First-principles data

formula & symmetry & system & functional & DOS within ~0.2 eV of E_F [states/eV per atom] \\
\hline
Pd7In & - & (100)-cut slab, thickness of about 8 Å, with substitution of the outermost In by Mg & r²SCAN & 1.276 \\
BaCaZn & C2/m & (110) surface, 8.5 Å film & PBEsol & 1.063 \\